| compound | case | theory | remark | result |
|---|---|---|---|---|
| corundum (Al<sub>2</sub>O<sub>3</sub>) | W interstitial | HSE06 | a lower state may be missing; spin-orbit coupling matters here, and is left out; less sure for a partly filled d or f shell; the host's gap may be too narrow; this method missed its lab check | transition level above valence band (+2/+1) 5.46 eV; transition level below conduction band (+2/+1) 2.65 eV; transition level above valence band (+1/0) 6.19 eV; transition level below conduction band (+1/0) 1.92 eV; transition level above valence band (0/-2) 7.09 eV; transition level below conduction band (0/-2) 1.02 eV |
| reactant complex of the gas-phase protolysis MoOCl4 + (CH3)2NNH2 → MoO(CH3N(CH3)NH)Cl3 + HCl | spin singlet | ωB97X-D3(BJ) | - | entropy at 298 K and 1 bar relative to the separated reactants -189.2 J/(mol K); total Hirshfeld charge on the first reactant's atoms -0.56 e |